Computed values

## O-covered Mo(110) (0.50 ML, threefold sites, 2×1), surface Mo atom (bonded to O and 10 Mo, and to Cl of the adsorbate; 1.1 Å below the adsorbate-free surface's top heavy atom; one of 4 alike) beside reacted WCl5 (split into Cl4W (on Mo and O) and Cl (on Mo)), adsorbed at an areal density of 0.89/nm²
r2SCAN+rVV10 results
remark: other products may be lower
bonded Mo–O distance: 2.05 Å
smallest bonded Mo–Mo distance: 2.60 Å
d$_{max}$(Mo–Mo): 3.23 Å
molybdenum–chlorine bond distance to the adsorbate: 2.61 Å